Simulation summary

PBE+D3(BJ) predicts that ordered BiSbSe$_{0.5}$S$_{1.5}$Te (Pm) (remark: doubtful) has an average electron effective mass of 0.15 m₀.
GGA-PBE predicts that SiTeS (I2$_{1}$2$_{1}$2$_{1}$) has an average electron effective mass of 0.55 m₀.
DFT-LDA gives SnTi$_{3}$Si$_{4}$S$_{16}$ (I-4m2) an average electron effective mass of 0.55 m₀.
mBJ gives PtRbCsI$_{6}$ (F-43m) an average electron effective mass of 0.42 m₀.